DFT results

r2SCAN+U run on NiNb2O6 (space group Pbcn), (010) surface, ending in 6 O over Ni finished: energy of filled surface states above the top of the valence band = 0.15 eV, mean of the two principal surface stresses (tension positive) = -0.8 N/m
r2SCAN meta-GGA run on H₄PdRb₂(101) (space group No. 136), terminated by Rb over 2 H, from the bulk band edges finished: E_vac − E_CBM = 1.0 eV
r2SCAN meta-GGA run on Fe₀.₅Au₀.₅ (space group No. 229), substitutionally disordered alloy (remark: The cell didn't keep the structure that is given, since it was strained by 21%, so its values are those of a distorted form) finished: ΔEf = 0.1 eV/atom
HSE06 hybrid DFT run on Mg₆O₈Sn(100) (space group No. 225), terminated by Mg₂SnO₄ over O, from the bulk band edges finished: valence band maximum below the vacuum level = 6.5 eV
r2SCAN with HSE06 band edges run on CdCu₂SSe₃Si (space group No. 8), vanadium at the Cu position finished: free-to-bound emission linewidth at 300 K (electron capture in charge state +2) = 0.27 eV
r2SCAN with HSE06 band edges run on tetragonal scheelite BiO₄V, N at the O position finished: (+2/+3) defect level above the top of the valence band = 1.29 eV, (+2/+3) defect level below the bottom of the conduction band = 2.00 eV
r2SCAN with HSE06 band edges run on F₅GaMg (space group No. 20), F self-interstitial finished: (0/+1) defect level above the top of the valence band = 1.75 eV, (0/+1) defect level below the bottom of the conduction band = 6.59 eV, (-1/0) defect level above the top of the valence band = 3.19 eV, (-1/0) defect level below the bottom of the conduction band = 5.15 eV
r2SCAN meta-GGA run on Ga₄Ru₄Sr₃(110) (space group No. 217), terminated by half a layer of Sr over Ga finished: mean of the two principal surface stresses (tension positive) = 0.9 N/m
r2SCAN with HSE06 band edges run on K3Nd(PO4)2 (space group P21/m), O vacancy, site 2e at 0.94 0.25 0.9 (remark: further charges may be stable; The perfect crystal gains by a distortion that a defect or a carrier set off in another calculation, so it is probably unstable at 0 K, and these numbers are for the undistorted form; 4f levels left out) finished: (+1/+2) defect level above the top of the valence band = 1.85 eV, (+1/+2) defect level below the bottom of the conduction band = 4.86 eV, (0/+1) defect level above the top of the valence band = 2.72 eV, (0/+1) defect level below the bottom of the conduction band = 3.99 eV
PBE0 run on monoclinic HfO₂ (space group No. 14), complex of Al at the Hf position and Al at the Hf position finished: (-2/0) defect level above the top of the valence band = 2.16 eV
HSE06 hybrid DFT run on SiS2 (space group P21/c), Mn on Si's site finished: (0/+1) defect level above the top of the valence band = 0.15 eV, (0/+1) defect level below the bottom of the conduction band = 3.93 eV, (-1/0) defect level above the top of the valence band = 1.36 eV, (-1/0) defect level below the bottom of the conduction band = 2.72 eV, (-2/-1) defect level above the top of the valence band = 2.69 eV, (-2/-1) defect level below the bottom of the conduction band = 1.40 eV
r2SCAN meta-GGA run on O₈P₂SrTi (space group No. 15), neutral vacant Ti site, Ti-rich finished: E_f = 16.6 eV